Simulation summary

crystal & symmetry & case & method & result \\
\hline
MgO₂ & Pa3̄ & C_O defect & r²SCAN with HSE06 band edges & ZPL energy for electron capture by the -1 charge state 4.00 eV; Franck–Condon shift for electron capture at charge -1 1.48 eV; average phonon energy for electron capture in charge state -1 88 meV; lower limit of the Huang-Rhys parameter for electron capture at q = -1 16.9; configuration-coordinate crossing-point barrier for electron capture by the -1 charge state 1.07 eV; luminescence peak if a centre of charge -1 captures an electron radiatively 2.52 eV \\
Sr2GaAsSe5 & Cmc21 & (010) surface, ending in AsSe over Se & r²SCAN+rVV10 & surface relaxation Δz of the outer As atoms (relative to the slab center, outward positive) -0.37 Å; surface relaxation Δz of the outer Se atoms (relative to the slab center, outward positive) -0.09 Å \\